First-principles data

With PET-MAD-S 1.6 (machine-learned potential), we obtain for Al₆PAs₂Sb₃ (P3m1, trigonal) a frequency of the lowest Γ-point optical mode (negative values denote imaginary frequencies) of 37.01 cm^-1, an average κL at 300 K of 24.88 W/m-K, a lattice thermal conductivity perpendicular to the c axis at 300 K of 29.00 W/m-K, a κph ∥ c at 300 K of 16.62 W/m-K and an average lattice thermal conductivity of the isotopically pure crystal at 300 K of 25.18 W/m-K.

With DFT (PBEsol), we obtain for B2 MnPd (Pm-3m) (+3.6% shear strain between [110] and [001]) (remark: not the ground state) a frequency of the lowest Γ-point optical mode (negative values denote imaginary frequencies) of 194.6 cm^-1.

With DFT (PBEsol), we obtain for Al₃InN₂P₂ (P3m1, trigonal) a frequency of the lowest Γ-point optical mode (negative values denote imaginary frequencies) of 49.45 cm^-1.

Calculations on MgNbCo2 (P4/mmm) (on the lattice of MgNbPt2) with HSE06 hybrid DFT yield a frequency of the lowest Γ-point optical mode (negative values denote imaginary frequencies) of 71.59 cm^-1.

Calculations on InZr₂N MAX phase (+2% (112̄0) biaxial strain, out-of-plane dimension fixed) with PET-OMAD-S (machine-learned potential) yield a frequency of the lowest Γ-point optical mode (negative values denote imaginary frequencies) of 57.24 cm^-1.

Calculations on ZnFe₆Ge (P4/mmm, tetragonal) (biaxial ε∥ = +0.8%, (001) plane) with r2SCAN meta-GGA yield a frequency of the lowest Γ-point optical mode (negative values denote imaginary frequencies) of 155.7 cm^-1.

With DFT (PBEsol), we obtain for Hg₃Cd₂STe₄ (Cm, monoclinic) (-0.8% axial strain in the [010] direction) a frequency of the lowest Γ-point optical mode (negative values denote imaginary frequencies) of 19.48 cm^-1.

With HSE12s, we obtain for L12 Pd₃Pt (Pm3̄m, cubic) a frequency of the lowest Γ-point optical mode (negative values denote imaginary frequencies) of 136.4 cm^-1.